Calculated properties

At the r²SCAN level, L12 Mn<sub>3</sub>Rh (Pm-3m, No. 221) shows a magnetization μ_0M (r2SCAN) of 0.80 T, a μ0H_a (r2SCAN, self-consistent) of 4.7 T, a (BH)max upper limit (r2SCAN, self-consistent) of 128 kJ/m³ and a magnetic hardness parameter κ (self-consistent r2SCAN) of 1.71. According to r²SCAN, cubic Rb<sub>2</sub>TlFeF<sub>6</sub> (Fm-3m, No. 225) has a magnetization μ_0M (r2SCAN) of 0.00 T.